{"formula": "In-Ga-O in the amorphous phase (In:Ga at. ratio 1:2)", "case": "Ga atom (bonded to 5 O; 3.56 Å from the defect) at an O vacancy (charge 0; the missing O was bonded to 1 In and 2 Ga; nearest metals Ga at 1.5 Å, In at 1.9 Å, Ga at 2.4 Å, In at 3.2 Å and Ga at 3.6 Å)", "xc": "HSE06 on r2SCAN geometries", "remark": "such values missed their lab check; a learned potential made the glass", "quadrupole coupling C_Q of ⁷¹Ga [MHz]": -12.6}
{"formula": "an O vacancy near the interface of Al2O3 on In-terminated InAs(001)", "case": "3.2 Å into the amorphous Al2O3 from interface 2, the lower cation-terminated (001) face of InAs against Al2O3, at a site bonded to 3 Al", "xc": "r2SCAN", "remark": "one site in one model; one charge is only metastable; a nearby site is lower; a lower state of another sort isn't counted; the same calculation in HSE06 missed its lab check", "transition level above valence band of InAs (+1/0) [eV]": 0.57}
{"formula": "reaction Al(C2H5)(EtCp)* → Al(EtCp)* + C2H5* on Al/Ru-terminated RuAl(110)", "xc": "harmonic transition-state theory on r2SCAN+rVV10//rev-vdW-DF2", "remark": "the same calculation in rev-vdW-DF2 missed its lab check on barriers; the slab's lower magnetic state isn't used", "log10 of the backward rate constant in s⁻¹ (300 °C, per site at unit coverages)": 5.4}
{"formula": "surface-hydroxylated anatase TiO2(001) (4.7 OH_t/nm²)", "case": "N atom (bonded to H, C and N; donating an H bond to O) of intact adsorbed 1,2,4-triazole, coverage 0.78 per nm²", "xc": "r2SCAN on r2SCAN+rVV10 geometries", "remark": "the real surface's full reconstruction is left out", "Bader charge of N (ground state) [e]": -0.93, "Bader charge of N (with the core hole, counting its charge) [e]": -0.98, "adsorbate's gain of Bader electrons with the core hole (which overstates the charge transfer)": 0.15}
{"formula": "bare Au(111) substrate", "case": "ordered monolayer of the phosphonic acid C6H7O3P (R-PO(OH)2 → RPO3* + H2, R = phenyl), 4.58 molecules per nm², 2 per cell", "xc": "r2SCAN+rVV10 on rev-vdW-DF2 geometries", "remark": "not checked against measurements; without the herringbone reconstruction", "reaction energy per molecule (from the uncoated surface and the gas, negative if favourable) [eV]": 0.78, "work function of the uncoated surface [eV]": 5.29}
{"formula": "amorphous 2:1:2 indium-gallium-zinc oxide", "case": "10 non-hydroxyl O atoms (those within 4 Å of the defect) at interstitial H (charge +1; as a hydroxyl; nearest metals Zn at 2.3 Å, Ga at 2.5 Å, Zn at 2.5 Å, In at 2.7 Å and Ga at 2.9 Å)", "xc": "r2SCAN", "remark": "not checked against measurements; a learned potential made the glass; without the cell's charged background, about 0.2 eV higher per unit of positive charge", "mean initial-state O 1s binding-energy shift (relative to the same atoms without the defect) [eV]": 0.02}
{"formula": "Rh", "sg": "Fm-3m", "case": "solute Mo on the (111) surface, unreconstructed, with the B step (close-packed, with a triangular microfacet), on the vicinal (332) surface with terraces 12.3 Å wide, one Mo per 8.0 Å of step, with Mo in place of a step-edge Rh atom", "xc": "RPBE on rescaled PBEsol geometries", "magnetic moment of Mo [μB]": 0.0}
{"formula": "VN", "sg": "P-6m2", "case": "F migration by the interstitial mechanism, on the way F takes a site of N and pushes that atom out, at the highest saddle for diffusion in three dimensions, F next to 3 V and 2 N, host N displaced off the lattice sites", "xc": "r2SCAN", "shortest F-V distance [Å]": 1.78, "shortest F-N distance [Å]": 1.90, "distance of F from the nearest ideal N site (a vacated one) [Å]": 0.96, "length of F's hop [Å]": 1.79}
{"formula": "HfZrO4", "sg": "Pc", "case": "Al on Zr's site next to Ti on Hf's site, polar orthorhombic phase, Hf and Zr in alternate (001) planes, charge 0, spin 1/2, about C1 symmetry, nucleus: Ti with 7 O at 1.89 to 2.60 Å, part of the defect, 3.21 Å from the atom with the most spin", "xc": "DD-PBE0 on HSE06 geometries", "remark": "a lower, rearranged state exists", "net spin on the atom (in its Voronoi cell) [electrons]": -0.004}
{"formula": "wurtzite ZnO with Cd on 25% of the cation sites", "case": "(0001) film at -2% biaxial strain, one quasi-random Zn36Cd12O48 cell, lowest unconstrained path found for polarization reversal in 48 formula units", "xc": "HSE06 on r2SCAN+rVV10 geometries", "remark": "not checked against measurements", "switching barrier [meV per formula unit]": 58.4}
{"formula": "Ta2O5 (amorphous, 4.7 surface OH per nm²)", "case": "surface O atom (bonded to Ta, and to Al of the adsorbate; 1.2 Å below the adsorbate-free surface's top heavy atom) beside the adsorbed product of the step O-H* + O-AlEt2* → (O)2AlEt* + C2H6 (earlier: AlEt3 monomer binds at O-H and loses Et as C2H6), coverage 0.79 per nm²", "xc": "PBEsol ΔSCF on r2SCAN+rVV10 geometries", "remark": "its lab check passed, but had no case like this; one small patch, and a learned potential made the glass; the surface is metastable, as it has a lower form; the product may have lower forms", "core-level O 1s binding energy (from the vacuum level of the adsorbate-free surface, calibrated to one measured line) [eV]": 534.75, "core-level O 1s binding-energy shift (relative to the substrate's own line) [eV]": -0.59}
{"formula": "trigonal Nb2N (diniobium nitride)", "sg": "P-31m", "case": "K diffusion by exchange with a vacancy, on Nb's site, paired with a vacancy of Nb", "xc": "PBEsol on r2SCAN geometries", "remark": "the same calculation in r2SCAN missed its lab check", "activation energy of diffusion at a fixed vacancy concentration [eV]": 3.00}
{"formula": "BAs", "sg": "F-43m", "case": "O on As's site at the B core of the 30° Shockley partial, Burgers vector 1/6⟨112⟩, line along ⟨110⟩, glide plane (111), core structure: glide set, with its core atoms paired along the line, one defect per 13.5 Å of line", "xc": "r2SCAN", "distance from O to its nearest atom (in the bulk, charge 0) [Å]": 1.45, "Löwdin charge of O (in the bulk, charge 0) [e]": -0.42, "Hirshfeld moment of O (in the bulk, charge 0) [μB]": 0.05, "relaxation volume (in the bulk, charge 0) [Å³]": -2.3}
{"formula": "H–Si(100)(2×1) with one Si–H bond per dimer atom", "case": "gain peak (mostly the rock of CH3 bonded to N; the higher in wavenumber of 2 such) in the infrared difference spectrum (after less before, reacting groups only, field normal to the surface, 20 cm-1 line width) of the step Si-H* + HfCp(NMe2)3 → Si-Hf(C5H5)(NMe2)2* + HNMe2, 1.2 nm² cell", "xc": "r2SCAN+rVV10", "remark": "not checked against measurements; the product may have lower forms", "infrared intensity gained (per cell, as that of one line of the same height) [km/mol]": 4.3}
{"formula": "cubic indium sesquioxide", "case": "complex of a Ga-for-In substitution and a N-for-O substitution, charge +3, spin 1, on the In site with 6 O at a mean 2.19 Å, about C1 symmetry, nucleus: Ga with 4 O at 1.89 to 1.97 Å and 1 N at 2.06 Å, part of the defect, 2.06 Å from the atom with the most spin", "xc": "HSE06", "remark": "the ground state is unsure; the isotropic part lacks core polarization", "principal ⁶⁹Ga hyperfine value (smallest in size) [MHz]": 47.5, "principal ⁶⁹Ga hyperfine value (middle in size) [MHz]": 47.6, "principal ⁶⁹Ga hyperfine value (largest in size) [MHz]": 86.4}
{"formula": "thermal ALD of Al3Sc on Al/Sc-terminated Al3Sc(111) from ScCl3, then Al(CH3)3", "case": "doses: 10 Pa for 2 s then 100 Pa for 10 s, with 5 s purges", "xc": "a mean-field microkinetic model on rev-vdW-DF2 (worse than guessing on published processes)", "remark": "this model missed its lab check; saturation is unsure, as dense layers rebuild the surface; no growth of Al3Sc, with solid C favoured; that may be false, as this functional puts deposition too far uphill; the co-reactant alone keeps depositing its own metal; not yet steady", "net Al growth per cycle (400 °C) [atoms/nm²]": 0.60}
{"formula": "SiFI* dissociation to SiI* and F* on C54-phase TiSi2(131) with mixed Si/Ti termination (indexed with a < b < c)", "xc": "r2SCAN+rVV10//rev-vdW-DF2", "remark": "not checked against measurements", "reaction energy (each species adsorbed separately) [eV]": -0.51}
{"formula": "SiC", "sg": "F-43m", "case": "Ta on Si's site at the Si core of the Lomer edge dislocation, Burgers vector 1/2⟨110⟩, line along ⟨110⟩, glide plane (001), core structure: 5/7 ring, one defect per 12.3 Å of line", "xc": "r2SCAN", "remark": "the crystal between the cell's cores is strongly sheared", "distance from Ta to its nearest atom (at the core, charge +1) [Å]": 2.03, "Löwdin charge of Ta (at the core, charge +1) [e]": 1.27, "distance of its best site from the core's centre (charge +1) [Å]": 1.8, "excess Voronoi volume of its best site in the clean core (charge +1) [%]": 14.5}
{"formula": "the reaction NiCl2* → NiCl* + Cl* on Ni/Si-terminated NiSi(111) precovered with 5.2 I per nm²", "case": "1.16 nm² cell", "xc": "harmonic transition-state theory on rev-vdW-DF2", "remark": "this method missed its lab check on clean surfaces' barriers; the layer rearranges into a higher form than its reference, and a lower one may exist; it may split as it lands; the barrier may be too high, as the path starts above the reactants' lowest state; the saddle has no imaginary mode on a rigid slab; the saddle is mainly another motion than the bond's breaking", "log10 of the forward rate constant in s⁻¹ (200 °C)": 7.9, "log10 of the forward rate constant in s⁻¹ (300 °C)": 8.7, "log10 of the forward rate constant in s⁻¹ (400 °C)": 9.3}
{"formula": "amorphous SrTiO3", "case": "reaction Sr-O + HF → Sr-F + H-O of one molecule with one Sr-O bond, at one 2.66 Å bond picked for a low transition state, with the attacked Sr bonded to 7 O, and the leaving O to 1 Ti and 3 Sr at angles of 81°, 107° and 136° to the bond", "xc": "PBE0-D3(BJ) on r2SCAN+rVV10 geometries", "remark": "a learned potential made the glass; the molecule falls apart with no barrier; the attacked bond doesn't fully break", "calculated gap of the cell at Γ (in the product) [eV]": 5.19}
{"formula": "In-Zn-O in the amorphous phase (In:Zn at. ratio 2:1)", "case": "H atom (neighbours In at 1.91 Å (which has 3 O), Zn at 1.99 Å (4 O), Zn at 2.07 Å (4 O); nearest O at 2.47 and 2.48 Å) at an O vacancy with one H 3.6 Å away (charge 0; as H on metal; the missing O was bonded to 3 In; the metals nearest to the vacant site are In at 2.0 Å, In at 2.0 Å, In at 2.7 Å, In at 3.4 Å and In at 3.5 Å)", "xc": "r2SCAN", "remark": "a learned potential made the glass; it may ionize in a larger cell; this form is never the stable one in HSE06", "net s spin on the atom (in its PAW sphere) [electrons]": 0.014}
{"formula": "Pd in place of one Si atom 0.6 Å below the Co/Si-terminated CoSi(100) surface", "xc": "r2SCAN+rVV10 on rescaled rev-vdW-DF2 geometries", "remark": "the same calculation in rev-vdW-DF2 missed its lab check on pure metals; the slab may have a lower magnetic state; the clean slab may be magnetic", "substitution energy (Pd taken from solid Pd, Si returned to solid Si) [eV]": 1.87}
{"formula": "the fourth transition state in the aqueous cleavage of the Si-O bond of Si(NH2)2(OH)-OSiH3 (a cluster model of silicon oxynitride) by HF2⁻ with NH4⁺", "case": "3 further explicit waters, etchant at 1 mol/L, its parts already together, associative path; at this point: Si-O breaks", "xc": "ωB97M-V/SMD//B3LYP-D4", "Si-O Wiberg bond order (bond to the leaving group)": 0.09, "intrinsic atomic orbital charge on the central Si [e]": 1.93, "intrinsic atomic orbital charge on the leaving O [e]": -1.06}
{"formula": "t-phase HfO2 (space group P42/nmc) with 9.38 cation% Sc and 9.38 cation% P", "case": "stress-free, one quasi-random Hf26Sc3P3O64 cell", "xc": "HSE06 on r2SCAN+rVV10 geometries", "remark": "not checked against measurements; the tetragonal cell is distorted, and is tetragonal only on average", "highest filled level relative to the polar Pca21 phase's (aligned at the anions) [eV]": -0.46, "lowest empty level relative to the polar Pca21 phase's (aligned at the anions) [eV]": 0.03}